Simulation summary

Formula  Functional  Bulk modulus B [GPa]  experiment
zinc-blende CdO  GGA-PBE  94  CdO (Fm-3m): bulk modulus = 140 GPa